- bare rutile TiO2(110), C atom (in CH3; bonded to 3 H, and to Ti of the surface) of the adsorbed product of the step InMe3 → InMe2* + Me*, coverage 0.87 per nm²: r²SCAN ΔSCF on r²SCAN+rVV10 geometries (remark: not checked against measurements; the product may have lower forms) ΔEB(C 1s) relative to gas-phase TMIn (C bound to 3 H and In) -0.81 eV, initial-state effect on the C 1s CLBE shift, referenced to C bonded to 3 H and In in InMe3 vapor 0.74 eV, final-state contribution to the C 1s core-level shift vs. C bonded to 3 H and In in gas-phase InMe3 -1.55 eV
- hydroxyl-terminated wurtzite ZnO(0001) with bridging OH at a surface density of 5.6 nm⁻², C atom (in C2H3O2; bonded to 2 O and C) of the adsorbed product of the step OH* + AcOH → OAc* + H2O, areal coverage of 0.92 per square nanometer: r²SCAN ΔSCF on r²SCAN+rVV10 geometries (remark: not checked against measurements; the slab has an unscreened polarization field; the product may have lower forms; less sure, as electrons probably drifted into a level that the hole pulls down) chemical shift ΔEb of the carbon 1s binding energy relative to carbon bonded to 2 oxygen atoms and to carbon in AcOH vapour -3.46 eV, C 1s final-state shift vs. C with 2 O and one C as nearest neighbors in AcOH vapor -1.99 eV
- OH-terminated α-cristobalite SiO2(101) bearing 4.9 single Si–OH groups per square nanometer, C atom (in a molecule with no bond to the surface; bonded to 3 C and Hf; one of 2 alike) of intact adsorbed Hf(MeCp)2Me(OMe), areal coverage of 0.61 per square nanometer: PBEsol ΔSCF on r²SCAN+rVV10 geometries (remark: not checked against measurements) core-level C 1s binding-energy shift (relative to C bonded to 3 C and Hf in gaseous Hf(MeCp)2Me(OMe)) 0.10 eV
- clean Si-Co-Si trilayer-terminated CoSi2(111), C atom (bonded to O and Co, and to Co of the surface) of intact adsorbed Co2(CO)8, areal coverage of 0.91 per square nanometer: r²SCAN ΔSCF on r²SCAN+rVV10 geometries (remark: not checked against measurements; at best metastable, as a reacted form is lower) core-level C 1s binding-energy shift (relative to C bonded to O and Co in gaseous Co2(CO)8, a mean over 6 such atoms, after adding the adsorbate-free surface's work function) -3.51 eV, initial-state part of the C 1s shift (relative to C bonded to O and Co in gaseous Co2(CO)8, a mean over 6 such atoms, after adding the adsorbate-free surface's work function) 0.15 eV, final-state (screening) part of the C 1s shift (relative to C bonded to O and Co in gaseous Co2(CO)8, a mean over 6 such atoms, after adding the adsorbate-free surface's work function) -3.66 eV
- model 3 of a 4H-SiC slab with SiO2-covered polar surfaces, C atom (bonded to 1 H at 1.10 Å and 3 Si at 1.92 to 1.97 Å; bonded to the added H; 3.8 Å into the 4H-SiC from the interface at the Si face (0001) of 4H-SiC) at interstitial H (charge +1; 4.5 Å into the 4H-SiC from the interface at the Si face (0001) of 4H-SiC) in a stack: PBEsol ΔSCF on HSE06 geometries (remark: atoms' shifts narrowly missed their lab check; one small model of the interface) C 1s core-level shift relative to the same atom in the defect-free structure 1.57 eV, initial-state term of ΔEB(C 1s) relative to the same atom in the defect-free model 1.59 eV, C 1s chemical shift due to final-state effects, relative to the same atom in the defect-free system -0.02 eV
- clean (001)-oriented monoclinic HfO2 surface, C atom (bonded to 3 H and N; one of 2 alike) of intact adsorbed HNMe2, areal coverage of 0.95 per square nanometer: PBEsol ΔSCF on r²SCAN+rVV10 geometries (remark: not checked against measurements; the surface is metastable, as it has a lower form) C 1s XPS chemical shift relative to C bonded to 3 H and N in gaseous dimethylamine (HNMe2) 0.06 eV
- bare NiAl(110), C atom (bonded to 2 H, N and C) of intact adsorbed EtNH2, coverage 1.08 per nm²: PBEsol ΔSCF on r²SCAN+rVV10 geometries (remark: not checked against measurements; the hole is probably overscreened in this small cell) core-level C 1s binding-energy shift (relative to C bonded to 2 H, N and C in gaseous EtNH2, after adding the adsorbate-free surface's work function) -0.49 eV
- amorphous Si3N4 terminated with 4.3 F and 4.3 NH per nm², C atom (bonded to H and 2 C; one of 3 alike) of intact adsorbed pyridine, areal coverage of 0.86 per square nanometer: PBEsol ΔSCF on r²SCAN+rVV10 geometries (remark: not checked against measurements; one small patch, and a learned potential made the glass; the surface is metastable, as it has a lower form; less sure, as electrons probably drifted into a level that the hole pulls down) ΔEB(C 1s) vs. C bonded to H and 2 C in pyridine gas, averaged over 3 such atoms 0.31 eV
- GaN(10-10), with one F on each top Ga and one H on each top N, C atom (in C8H25HfN4; bonded to 3 H and N; one of 8 alike) of reacted Hf(NMe2)4 (turned into C8H25HfN4 (with H from the slab, on F)), coverage 1.01 per nm²: PBEsol ΔSCF on r²SCAN+rVV10 geometries (remark: not checked against measurements; other products may be lower) carbon 1s core-electron binding-energy shift relative to C bonded to 3 H and N in gaseous Hf(NMe2)4, averaged over 8 such atoms 0.38 eV
- beta-Ga2O3 (010) (clean surface), C atom (in CH3; bonded to 3 H, and to Ga of the surface) of reacted AlMe2(OiPr) (split into C4H10AlO (on Ga and O) and CH3 (on Ga)), areal coverage of 0.73 per square nanometer: r²SCAN ΔSCF on r²SCAN+rVV10 geometries (remark: not checked against measurements; the surface is metastable, as it has a lower form; other products may be lower) ΔBE(C 1s) vs. C bonded to 3 H and Al in AlMe2(OiPr)(g) -0.05 eV, initial-state part of the C 1s shift (relative to C bonded to 3 H and Al in gaseous AlMe2(OiPr)) 1.34 eV, final-state effect on the C 1s BE shift relative to C bonded to 3 H and Al in gaseous AlMe2(OiPr) -1.39 eV
- bare α-Al2O3 (0001) substrate, C atom (in C6H16NSi; bonded to H, 2 C and N; one of 2 alike) of reacted SiH3(NiPr2) (split into C6H16NSi (on Al and O) and H (on Al)), areal coverage of 0.73 per square nanometer: HSE06 ΔSCF on r²SCAN+rVV10 geometries (remark: not checked against measurements; other products may be lower) core-level C 1s binding-energy shift (relative to C bonded to H, N and 2 C in gaseous SiH3(NiPr2)) 0.00 eV
- adsorbate-free Pt(111), C atom (bonded to 2 O and C) of intact adsorbed acetic acid, areal coverage of 0.94 per square nanometer: RPBE ΔSCF on r²SCAN+rVV10 geometries (remark: not checked against measurements) EB(C 1s) + Φ(adsorbate-free surface) − EB(C 1s, C bonded to 2 O and C in AcOH gas) -1.90 eV
- bare W(110), C atom (in C6H5S; bonded to H and 2 C, and to W of the surface; C-C 1.44 to 1.47 Å, C-surface W 2.20 Å; one of 2 alike) of reacted PhSH (split into C6H5S (on W) and H (on W)), coverage 0.88 per nm²: r²SCAN ΔSCF on r²SCAN+rVV10 geometries (remark: not checked against measurements; other products may be lower) core-level C 1s binding-energy shift (relative to C bonded to H and 2 C in gaseous PhSH, C-C 1.39 Å, the higher in binding energy of 2 such, after adding the adsorbate-free surface's work function) -1.51 eV, initial-state part of the C 1s shift (relative to C bonded to H and 2 C in gaseous PhSH, C-C 1.39 Å, the higher in binding energy of 2 such, after adding the adsorbate-free surface's work function) 1.22 eV, final-state (screening) part of the C 1s shift (relative to C bonded to H and 2 C in gaseous PhSH, C-C 1.39 Å, the higher in binding energy of 2 such, after adding the adsorbate-free surface's work function) -2.73 eV
- clean Y2O3(111) (bixbyite, space group Ia-3), C atom (in C5H7O2; bonded to H and 2 C) of reacted acetylacetone (enol) (split into C5H7O2 (on Y) and H (on O)), areal coverage of 0.52 per square nanometer: r²SCAN ΔSCF on r²SCAN+rVV10 geometries (remark: not checked against measurements; other products may be lower) chemical shift ΔEb of the C 1s photoelectron line, taking C attached to H and 2 other C in gaseous acetylacetone as zero -0.76 eV, initial-state part of the C 1s shift (relative to C bonded to H and 2 C in gaseous Hacac) 0.47 eV, final-state (screening) part of the C 1s shift (relative to C bonded to H and 2 C in gaseous Hacac) -1.23 eV
- AlN (0001) face with adsorbed fluorine (F/top-layer Al atomic ratio = 0.75), C atom (bonded to 2 H, O and C) of intact adsorbed EtOH, areal coverage of 1.00 per square nanometer: r²SCAN ΔSCF on r²SCAN+rVV10 geometries (remark: not checked against measurements; the slab has an unscreened polarization field; a bond of the surface opens) C 1s XPS binding-energy shift from gaseous ethanol C bonded to 2 H, O and C 0.29 eV, initial-state part of the C 1s shift (relative to C bonded to 2 H, O and C in gaseous EtOH) 1.44 eV, final-state (screening) part of the C 1s shift (relative to C bonded to 2 H, O and C in gaseous EtOH) -1.15 eV
- clean In2O3(111) (bixbyite, space group Ia-3), C atom (bonded to O and 2 C) of intact adsorbed hexafluoroacetylacetone (enol), areal coverage of 0.56 per square nanometer: PBEsol ΔSCF on r²SCAN+rVV10 geometries (remark: not checked against measurements) C 1s ΔBE (ref. C in gas-phase hfacH, bonded to O and 2 C, bonds to non-H atoms 1.31, 1.36 and 1.52 Å) -2.54 eV
- bare diamond(100), with symmetric dimers (2×1), C atom (in C2H5S; bonded to 2 H, C and S) of reacted EtSH (split into C2H5S (on C) and H (on C)), coverage 0.99 per nm²: r²SCAN ΔSCF on r²SCAN+rVV10 geometries (remark: not checked against measurements; other products may be lower) C 1s BE shift from C bonded to 2 H, C and S in gaseous EtSH -1.00 eV, initial-state part of the C 1s shift (relative to C bonded to 2 H, C and S in gaseous EtSH) 0.72 eV, final-state (screening) part of the C 1s shift (relative to C bonded to 2 H, C and S in gaseous EtSH) -1.72 eV
- clean C54-TiSi2(001) slab, C atom (bonded to 3 H and C; one of 4 alike) of intact adsorbed Si(OEt)4, areal coverage of 0.64 per square nanometer: RPBE ΔSCF on r²SCAN+rVV10 geometries (remark: not checked against measurements; the thin slab distorts; the surface is metastable, as it has a lower form) core-level C 1s binding-energy shift (relative to C bonded to 3 H and C in gaseous Si(OEt)4, after adding the adsorbate-free surface's work function) -1.53 eV
- amorphous Ta2O5 with 4.7 OH per nm², C atom (in C7H12NOZr; bonded to 3 H and N; one of 2 alike) of the adsorbed product of the step O-Zr(C5H5)(NMe2)2* + H2O → O-Zr(C5H5)(NMe2)(OH)* + HNMe2 (earlier: ZrCp(NMe2)3 binds at O-H and loses NMe2 as HNMe2), coverage 0.79 per nm²: r²SCAN ΔSCF on r²SCAN+rVV10 geometries (remark: not checked against measurements; one small patch, and a learned potential made the glass; the surface is metastable, as it has a lower form; the product may have lower forms) C 1s BE shift vs. C bonded to 3 H and N in ZrCp(NMe2)3(g) -0.34 eV, initial-state part of the C 1s shift (relative to C bonded to 3 H and N in gaseous ZrCp(NMe2)3) 0.40 eV, final-state contribution to the C 1s core-level binding-energy shift relative to C bonded to 3 H and N in gas-phase ZrCp(NMe2)3 -0.74 eV
- adsorbate-free Ir(111), C atom (bonded to 2 H, and to 2 Ir of the surface) of intact adsorbed CH2, areal coverage of 0.98 per square nanometer: r²SCAN ΔSCF on r²SCAN+rVV10 geometries (remark: not checked against measurements; at best metastable, as a reacted form is lower) XPS chemical shift of C 1s vs. C bonded to 4 H in CH4(g) (adsorbate-free surface work function added) -2.29 eV, initial-state C 1s binding energy shift (vs. C bound to 4 H in gaseous CH4, work function of the adsorbate-free surface added) 2.41 eV, final-state (FS) term of the C 1s CLS (ref. C bound to 4 H in CH4 gas, adsorbate-free surface WF added) -4.70 eV
- adsorbate-free Cu(111), C atom (in C6H14N; bonded to 3 H and C; one of 4 alike) of the adsorbed product of the step SiH3(NiPr2) → SiH3* + NiPr2*, areal coverage of 1.14 per square nanometer: RPBE ΔSCF on r²SCAN+rVV10 geometries (remark: not checked against measurements; the product may have lower forms) EB(C 1s) + Φ(adsorbate-free surface) − EB(C 1s, C bonded to 3 H and C in SiH3(NiPr2) gas) -1.34 eV
- monoclinic ZrO2 (P2_1/c), C dopant on an O site neighboring a Ga dopant on a Zr site, charge +3, on the O site with 3 Zr at 2.05 to 2.16 Å, atom: C with 2 O at 1.28 Å and 1 Ga at 1.92 Å, part of the defect: r²SCAN ΔSCF (remark: such values missed their lab check; less sure, as charge may have moved towards the hole) C 1s BE shift referenced to the C_i defect with charge +4 -3.13 eV, final-state screening term in ΔEB(C 1s) relative to C_i(q = +4) -0.34 eV
- adsorbate-free Rh(111), C atom (bonded to 3 H and N; one of 8 alike) of intact adsorbed Hf(NMe2)4, areal coverage of 1.01 per square nanometer: PBEsol ΔSCF on r²SCAN+rVV10 geometries (remark: not checked against measurements) core-level C 1s binding-energy shift (relative to C bonded to 3 H and N in gaseous Hf(NMe2)4, a mean over 8 such atoms, after adding the adsorbate-free surface's work function) -0.34 eV
- bare Ge(100), with buckled dimers (p(2×2)), C atom (bonded to 3 H and Si; one of 3 alike) of intact adsorbed SiHMe3, coverage 0.78 per nm²: r²SCAN ΔSCF on r²SCAN+rVV10 geometries (remark: not checked against measurements) core-level C 1s binding-energy shift (relative to C bonded to 3 H and Si in gaseous SiHMe3) -0.74 eV, initial-state part of the C 1s shift (relative to C bonded to 3 H and Si in gaseous SiHMe3) 1.04 eV, final-state (screening) part of the C 1s shift (relative to C bonded to 3 H and Si in gaseous SiHMe3) -1.78 eV